Computed values

Within DFT (LDA), a (010)-oriented surface of ordered Zr0.25Hf0.75O2 in Cmmm, no. 65 (10.4 Å thick film) is found to have a calculated minimum vertical band gap of 2.671 eV.
Within DFT-PBEsol, a (11-20)-oriented surface of ZnGeN2 in R3m, no. 160 (8.0 Å thick film) is found to have a surface energy of 1.31 J m-2.
Within HSE06@PBE, a (0001)-oriented surface of corundum-type In2O3 in R-3c, no. 167 (7.3 Å thick film) is found to have a calculated energy gap of 2.96 eV. Experimentally, bulk In2O3 (corundum type, R-3c) has a band gap of 3.0 eV (approximate).
Hg_{Ga} in ordered In0.75Ga0.25As in R3m, no. 160 (substitution level 1/4) was studied in DFT-PBE, where its lattice constant a equals 4.319 Å, its unit-cell edge length c equals 42.35 Å, its doped-site bond distance d_avg, averaged over the 4 nearest neighbours equals 2.678 Å and its volumetric strain based on volume per atom equals 1.116 %.
Within PBE+D3(BJ), a sheet of ordered Hf0.5Zr0.5S2 in C2/m, no. 12 (1L nanosheet) is found to have an ionization potential of 6.37 eV.
Within PBE+D3, ordered Sn0.5Si0.5O2 in C2, no. 5 is found to have a formation energy per atom of -1.91 eV/atom.
A (110)-oriented surface of Ti3NbN4 in P4/mmm, no. 123 (6.5 Å thick film) was studied in DFT-PBE, where its work function φ equals 2.87 eV.
Nb substituting for W (site 2 of 2) in WN in P63/mmc (1 in 16) was studied in r2SCAN+SOC, where its N(E) within ~0.4 eV of EF equals 0.308 states/eV per atom.